Computed values

C₂Cl₂FNS in P2₁2₁2₁, orthorhombic ((001) biaxial strain, ε = +1.2%) was studied in r2SCAN+D3(BJ), where its electron effective mass equals 2.67 electron masses.
Within r2SCAN meta-GGA, Mn3Pt4Ni4 in Immm (-2.25% biaxial strain in the (001) plane, other dimensions held) (remark: not the ground state) is found to have a density of states within about 0.4 eV of the Fermi level of 0.833 states/eV per atom, a spin polarisation near the Fermi level of -10.81 % and a largest spin moment on one atom of 3.665 μB.